Computed values

Measurements on Mg2La (Fd-3m) find a superconducting temperature of 1.05 K (C15). When C15 Mg2La [Fd-3m] is calculated with anisotropic Eliashberg theory in r2SCAN, the anisotropic Eliashberg T_c (r2SCAN) is 1.0 K.
When triclinic Hg11Ca9O20(1-10) [P-1] is calculated with r2SCAN meta-GGA (remark: may be polar), the surface energy per unit area is 0.66 J m-2.
When rhombohedral ordered Hg0.5Cd0.5Br2 [R-3m] is calculated with r2SCAN+rVV10, the mean atomic volume is 29.1 A^3/atom.
When monoclinic Mg3Na2F8 [C2/m] is calculated with r2SCAN+rVV10, the magnetization M is 0.00 μB/atom.